First-principles data

When Fe1 P2 Ru1 Sc1 (space group I-4m2) is calculated with DFT-r2SCAN, the bulk modulus is 193 GPa.